Computed values

## tetragonal Ga1 Pt1 Si1 (space group P4/nmm, No. 129), neutral Pt<sub>Si</sub>, simulation box of 24 atoms
r²SCAN+rVV10+SOC results
electronic DOS in a window of about ±0.4 eV centered on the Fermi energy: 0.350 states/eV per atom

## cubic O12 Re1 U3 (space group Im-3m, No. 229)
GGA-PBEsol results
speed of sound (shear waves, polycrystal): 2.954 km/s
Debye temperature derived from elastic moduli: 386.8 K

## tetragonal At6 Rb2 Te1 (space group I4/m, No. 87), (101)-oriented surface, 13.5 Å thick film
HSE results
surface energy γ: 0.04 J/m2

## Ge2 I6 Sr1, neutral V<sub>I</sub> (next to 1 Ge and 2 Sr) in a sheet, simulation box of 27 atoms
GGA-PBEsol results
remark: doubtful
ionization potential (IP): 4.65 eV

## Ba3SiS4O (space group R3m)
HSE results
D<sub>calc</sub>: 3.855 g/cm^3
mean nearest-neighbor separation: 2.344 Å
lattice parameter a: 9.230 Å
lattice parameter c: 10.23 Å
avg. NN distance (O): 1.625 Å
avg. NN distance (S): 2.381 Å

## KNa2YBr6 (space group R3)
r²SCAN results
remark: doubtful
directional harmonic mean hole mass ⟨1/m<sub>h</sub>*⟩⁻¹: 6.489 m_e

## wurtzite-stannite Cu<sub>2</sub>CdSiS<sub>4</sub>, Mn<sub>Si</sub>, substitution level 1/4
DD-RSH-CAM results
calculated widest DOS gap near the Fermi level E<sub>F</sub>: 1.866 eV
calculated ε(lowest unoccupied) − ε(highest occupied): 0.000 eV
total magnetic moment per cell: 3 μB
largest local magnetic moment (spin contribution): 4.327 μB
lab value: undoped Cu2CdSiS4 (orthorhombic, Pmn21): band gap 2.45 eV

## rhombohedral Cd5 Mg1 S2 Se4 (space group R3, No. 146), neutral V<sub>S</sub> (next to 4 Cd), simulation box of 24 atoms
r²SCAN+D3(BJ)-ATM results
calculated widest DOS gap near the Fermi level E<sub>F</sub>: 1.863 eV
calculated ε(lowest unoccupied) − ε(highest occupied): 1.863 eV

## tetragonal Ru5 Si4 Ti1 (space group P4/mmm, No. 123), Zn<sub>Si</sub> (site 2 of 2), substitution level 1/16
r²SCAN results
remark: doubtful
substitution energy E<sub>sub</sub>: 0.42 eV

## tetragonal Ge<sub>3</sub>N<sub>4</sub> (germanium nitride) (space group I4<sub>1</sub>/amd, No. 141), Bi<sub>Ge</sub> (4-fold site), substitution level 1/12
DFT-LDA results
remark: doubtful
total magnetic moment per cell: 0.163 μB
largest local magnetic moment (spin contribution): 0.033 μB

## Pt5Ni (space group Cmmm), (010) surface, 11.6 Å film
r²SCAN results
total magnetic moment per atom: 0.35 Bohr magnetons per atom

## Bi2 Cs1 F7, (100) slab, ≈7-Å-thick layer with the outermost F substituted by H, indices in the ordered crystal's lattice basis
HSEsol results
ionization potential (IP): 7.37 eV

## tetragonal Hf1 N1 Ta2 (space group P4/nmm, No. 129), (100)-oriented surface, 8.1 Å thick film
HSE results
E<sub>vac</sub> − E<sub>F</sub>: 3.53 eV

## monoclinic ordered GaTe<sub>0.625</sub>Se<sub>0.125</sub>S<sub>0.25</sub> (space group Pm, No. 6)
PET-OMAD-S+D3(BJ) (machine-learned potential) results
VRH shear modulus G: 19.48 GPa
isotropic Young's modulus in the Voigt–Reuss–Hill (VRH) scheme: 49.17 GPa
frequency of the highest optical mode at Γ in the computed cell: 312.4 cm^-1
energy of mixing ΔE<sub>mix</sub> (reference states: Ga<sub>8</sub>Te<sub>5</sub>Se<sub>3</sub> and Ga<sub>8</sub>Te<sub>5</sub>S<sub>3</sub>, both in space group Pm): 1.741 meV/atom
VRH Poisson's ratio: 0.262

## K2NaCrF6 (space group Fm-3m)
r²SCAN+rVV10 results
calculated bandgap: 3.61 eV

## orthorhombic GdAlO<sub>3</sub> (gadolinium aluminate) (space group Imma, No. 74), neutral V<sub>O</sub> (5-fold site), 40-atom supercell, referenced to the pure elements
HSE results
remark: doubtful: it includes the strain energy of another functional's geometry
E<sub>form</sub>: 6.62 eV

## LiLuF4 (space group I41/a)
HSE results
volume: 11.6 Å3/atom

## ilmenite-type ZnSnO3 (space group R-3), (0001) surface, 4.7 Å film
HSE06@PBE results
ionization potential (IP): 7.96 eV

## trigonal C1 Nb1 Ta1 (space group P3m1, No. 156)
GGA-PBEsol results
formation energy: -0.61 eV/atom

## hexagonal As2 Si1 Ti3 Zr3 (space group P-62m, No. 189), (10-10)-oriented surface, 12.0 Å thick film
r²SCAN results
electronic DOS in a window of about ±0.2 eV centered on the Fermi energy: 0.831 states/eV per atom

## RbO2F2 (space group C2/m), (100) surface, 13.3 Å film
HSEsol results
calculated bandgap: 0.00 eV

## Mg4IrCu2 (space group R-3m), (0001) surface, 7.0 Å film
MACE-MPA-0 (machine-learned potential) results
surface energy γ: 0.81 J/m2

## cubic Ba3 O5 Pb1 (space group P-43m, No. 215)
WC results
remark: doubtful: it includes the strain energy of another functional's geometry
formation energy: -2.16 eV/atom

## monoclinic Cr1 Ge2 Li1 O6 (space group C2/c, No. 15), (001)-oriented surface, 10.2 Å thick film
HSE results
surface energy γ: 1.21 J/m2